Simulation summary

* trigonal AgPt [P3m1], m/n superlattice, m = 2, n = 2: PET-MAD-S 1.6 (machine-learned potential) volume per atom 16.2 Å³/atom
* AsSbSe2Te, 2D form, double layer, interlayer rotation 180°, Se–Se eclipsed across the interface: PBE+D3(BJ) computed min. direct gap 0.518 eV
* ZrSSe, sheet, two layers, turned 180°, Se over S: hybrid DFT (HSE06) computed energy gap 1.09 eV
* PtNiSe2, 2D form: PBE+D3(BJ) formation energy per atom -0.05 eV atom⁻¹